formula; symmetry; case; method; Bader charge on P [e]; QTAIM atomic basin volume of P [Å³]
cubic tantalum; Im-3m; P_i diffusion, at the highest-energy saddle point for 3D diffusion, P coordinated by 8 Ta; r2SCAN; -1.56; 16.6